formula, space group, case, theory, remark, smallest-magnitude principal value of the ²⁹Si hyperfine tensor [MHz], ²⁹Si principal hyperfine coupling constant (intermediate in magnitude) [MHz], largest-magnitude principal component of A(²⁹Si) [MHz]
4H-SiC, -, "silicon-site gallium neighboring carbon-site oxygen, 4H polytype, charge 0, spin 1/2, on the hexagonal site of Si and the quasi-cubic site of C, about C1 symmetry, nucleus: Si with 4 C at 1.84 to 1.89 Å, 3.15 Å from the atom with the most spin", HSE06, the isotropic part lacks core polarization, -77.5, -77.8, -82.5
tetragonal ZrSiO4, "I41/amd, #141", "vacant zirconium site, charge -1, spin 1/2, about C1 symmetry, nucleus: Si with 4 O at 1.63 Å, 3.47 Å from the atom with the most spin", HSE06, this charge is never the stable one; the state is in doubt; the isotropic part lacks core polarization, 0.30, 1.39, 1.45
α-quartz SiO2, "P3221, #154", "oxygen-site sulfur neighboring an oxygen self-interstitial, charge +1, spin 1/2, about C1 symmetry, nucleus: Si with 4 O at 1.58 to 1.69 Å, 2.82 Å from the atom with the most spin", HSE06, the isotropic part lacks core polarization, 2.05, 4.87, 5.02
beta-Si3N4, "P63/m, #176", "rhodium interstitial, charge +2, spin 1/2, about Ci symmetry, nucleus: Si with 4 N at 1.70 to 1.78 Å, 2.84 Å from the atom with the most spin, mean of 2 alike", HSE06, the isotropic part lacks core polarization, 1.83, 3.44, 3.60
Si, -, "germanium substitutional neighboring a tellurium substitutional, charge +1, spin 1/2, about C3v symmetry, nucleus: Si with 4 Si at 2.35 to 2.36 Å, 5.73 Å from the atom with the most spin, mean of 3 alike", HSE06, probably depends on the cell's size; sensitive to the k-mesh; the isotropic part lacks core polarization, -17.8, -17.9, -18.7
h-BN, "P63/mmc, #194", "nitrogen-site oxygen neighboring boron-site silicon, at the measured lattice, charge +1, spin 1/2, about Cs symmetry, nucleus: Si with 2 N at 1.68 Å and 1 O at 1.75 Å, part of the defect and with the most spin", HSE06, the isotropic part lacks core polarization, -1031, -1032, -1219
sinoite (Si2N2O), -, "nitrogen-site carbon neighboring nitrogen-site carbon, charge 0, spin 1, about C1 symmetry, nucleus: Si with 1 O at 1.63 Å, 2 N at 1.72 to 1.73 Å and 1 C at 1.81 Å, 1.81 Å from the atom with the most spin", HSE06, the isotropic part lacks core polarization, 16.0, 16.9, 18.3